DFT (r2SCAN) run on near-interfacial V_O defect containing 2 added F atoms, a-Al2O3 on a-SiO2, 0.6 Å from interface 1 on the amorphous Al2O3 side (remark: one site in one model; shallow levels aren't counted) finished: stable charge across the gap of amorphous Al2O3 = 0.00 e